Formula, Case, Functional, Remark, Result
amorphous SiO2 with 4.1 Si-CH3 per nm², "reaction RuO4 → RuO4* (with its Ru=O added across a bond of the surface's Si, which opens), 1.45 nm² cell", r2SCAN+rVV10, "this method missed its lab check on barriers; a lower, reacted state exists; may include the release of crowding strain; one patch of a glass that a learned potential made; the slab may have a lower form", energy barrier with respect to the adsorbed state 1.86 eV
"Si(110), with one H on each top Si atom", "etch step (*Si)(*SiH)2SiH + HBr(g) → (*SiH)2SiHBr + *SiH (HBr breaking the Si-Si back bond), 1.25 nm² cell", r2SCAN+rVV10, this method missed its lab check on barriers, reaction barrier measured from the adsorbed initial state 2.10 eV; saddle-point energy relative to the separated-reactant asymptote 1.95 eV; back-reaction barrier 2.39 eV; ΔE‡_overall (maximum of Ej − Ei with state j after state i) 2.10 eV